DFT results

compound & space group & system & theory & change in net magnetisation [Bohr magnetons] \\
\hline
reidite (zirconium silicate) & I4$_{1}$/a & neutral Va$_{\mathrm{Si}}$ center, Si-rich & DFT (r2SCAN) & 0.0 \\
manganese metasilicate clinopyroxene & - & neutral Va$_{\mathrm{O}}$ center, site 4e at 0.38 0.01 0.22, O-rich & r2SCAN+U & 0.0 \\